First-principles data

1. NiAs-type TiS(10-10), 5.5 Å thick film: DFT (PBE) (remark: doubtful: it includes the strain energy of another functional's geometry) specific surface energy 0.94 J/m2
2. CuLiO2(100) (C2/m), 7.5 Å thick film: SevenNet-0 (machine-learned potential) specific surface energy 0.19 J/m2
3. Cu5Mn(001) (P2/m), 19.0 Å thick film: DFT (PBEsol) (remark: doubtful: it includes the strain energy of another functional's geometry) specific surface energy 1.90 J/m2
4. W5Ti(010) (Cmmm), 13.5 Å thick film: EAM (force field) specific surface energy 2.68 J/m2
5. YAgPb (P-62m), (10-10) surface, 19.6 Å film: PET-OMat-S (machine-learned potential) specific surface energy 0.99 J/m2
6. ZnMnTe2(10-10) (P-3m1), 14.2 Å thick film: DFT (PBE) specific surface energy 0.24 J/m2
7. hexagonal ZnSe(10-10), 3.5 Å thick film: DFT (LDA) (remark: doubtful: it includes the strain energy of another functional's geometry) specific surface energy 0.40 J/m2 [lab value: ZnSe (F-43m): surface energy = 0.6 J/m² ((110) face, fracture energy, fracture experiments)]
8. C40 CrSi2(0001) (P6_222), 8.4 Å thick film: LAK (remark: doubtful: it includes the strain energy of another functional's geometry) specific surface energy 1.92 J/m2
9. WHfO4(100) (Pmn2_1), 6.1 Å thick film: DFT (r2SCAN) (remark: doubtful: it includes the strain energy of another functional's geometry) specific surface energy 1.06 J/m2
10. ZnCd2Te3(100) (I-4m2), 6.8 Å thick film: PET-MAD-S 1.6 (machine-learned potential) specific surface energy 0.33 J/m2
11. K4PtNiH4 (P4/mmm), (110) surface, 8.5 Å film: DFT (PBE) (remark: doubtful: it includes the strain energy of another functional's geometry) specific surface energy 0.20 J/m2
12. MnP-type PtSi(010), 9.1 Å thick film: PET-OMat-S (machine-learned potential) specific surface energy 1.39 J/m2
13. Al2NP (R-3m), (11-20) surface, 7.8 Å film: DFT (PBEsol) specific surface energy 0.93 J/m2
14. fcc Cu(111), 10.3 Å thick film: DFT (PBEsol) specific surface energy 1.62 J/m2 [lab value: Cu (Fm-3m): mean surface energy = 1.67 J/m² (solid-vapour, used for boundary data at 1065 C)]
15. Al3Rh(111) (Pm-3m), 4.4 Å thick film: MACE-MPA-0 (machine-learned potential) specific surface energy 0.89 J/m2
16. MgZn3O4 (R-3m), (11-20) surface, 4.6 Å film: rigid-ion Morse (force field) specific surface energy 2.00 J/m2